DFT results

r2SCAN+rVV10 gives a polar o-phase (Pca21) Hf0.5Zr0.5O2 (001) film with 3 layers of metal ions and vacuum on both sides (polar axis [001], Hf planes alternating with Zr planes, adsorbed F⁻ (positive face) and F on O sites (negative face), each at a coverage of 1 per 26 Å²) (remark: not checked against measurements) a ⟨dM–F⟩ for μ_2-F at the negative polar surface of 2.16 Å, an average Bader charge of F bonded to 2 cations at the negative polar face of -0.76 e, a ⟨dM–O⟩ for μ_2-O at the negative polar surface of 1.99 Å, an average Bader charge of O bonded to 2 cations at the negative polar face of -1.20 e, a ⟨dM–O⟩ for μ_3-O at the negative polar surface of 2.16 Å and an average Bader charge of O bonded to 3 cations at the negative polar face of -1.34 e.